corundum (alumina), Cuᵢ-C_O associate, charge 0, spin 1/2, about C1 symmetry, nucleus: O with 4 Al at 1.88 to 2.14 Å and 1 Cu at 2.10 Å, 2.1 Å from the atom with the most spin
functional: PBEsol on HSE06 geometries
isotropic part of the ¹⁷O hyperfine tensor: -15.0 MHz
¹⁷O dipolar hyperfine coupling T (A∥ = a_iso + 2T): -5.83 MHz
¹⁷O C_Q: 2.40 MHz
∫(ρ↑ − ρ↓) dV over the atom's Voronoi cell: 0.032 electrons

hafnium oxide (Pca2₁), Y_Hf-La_Hf associate, charge -1, spin 1/2, about C1 symmetry, nucleus: O with 3 Hf at 2.11 to 2.24 Å and 1 La at 2.43 Å, 4.59 Å from the atom with the most spin
functional: r²SCAN on HSE06 geometries
remark: this charge is never the stable one; the electron may be partly the host's own; in a test radical the isotropic part was over 25% off the all-electron value
isotropic part of the ¹⁷O hyperfine tensor: -4.58 MHz
¹⁷O dipolar hyperfine coupling T (A∥ = a_iso + 2T): -3.81 MHz

monoclinic zirconia, point defect S_O, charge +1, spin 1/2, on the O site with 3 Zr at a mean 2.09 Å, about C1 symmetry, nucleus: O with 3 Zr at 2.08 to 2.16 Å, 2.6 Å from the atom with the most spin
functional: r²SCAN on HSE06 geometries
remark: this charge is never the stable one; in a test radical the isotropic part was over 25% off the all-electron value
isotropic part of the ¹⁷O hyperfine tensor: -7.05 MHz
¹⁷O dipolar hyperfine coupling T (A∥ = a_iso + 2T): -4.98 MHz